α-cristobalite SiO2(101) surface with 4.9 single silanols/nm², etch step (*O)3Si(CH3) + HF(g) + H2O(g) → (*O)3SiF + CH4(g) + H2O(g) (HF replacing CH3, with H2O as the proton's relay), cell area 1.63 nm²
functional: transition-state theory on HSE06-D3(BJ)//r2SCAN+rVV10 with a ωB97M-V cluster correction
remark: r2SCAN+rVV10 missed its lab check on barriers; a higher saddle may lie on the way; a lower path may exist; other bonds change too
base-10 logarithm of the first-order rate constant in s⁻¹ for reaction of the adsorbed reactant at 25 °C: -25.1
base-10 logarithm of the first-order rate constant in s⁻¹ for reaction of the adsorbed reactant at 250 °C: -9.3
base-10 logarithm of the first-order rate constant in s⁻¹ for reaction of the adsorbed reactant at 600 °C: -1.0

β-Si3N4(0001) with 6.0 OH and 6.0 NH per nm², etch step (*N)SiF3 + HCl(g) → *NH + SiClF3(g) (HCl breaking the last Si-N back bond; once the site has reacted with 2 HF), 1.50 nm² cell
functional: transition-state theory on r2SCAN+rVV10
remark: this method missed its lab check on barriers; a higher saddle may lie on the way; a proton is already shared or passed in the adsorbed state; other bonds change too; the reference surface relaxed to a lower form; the surface is metastable, as it has a lower form
base-10 logarithm of the first-order rate constant in s⁻¹ for reaction of the adsorbed reactant at 25 °C: -10.4
base-10 logarithm of the first-order rate constant in s⁻¹ for reaction of the adsorbed reactant at 250 °C: -0.4
base-10 logarithm of the first-order rate constant in s⁻¹ for reaction of the adsorbed reactant at 600 °C: 5.0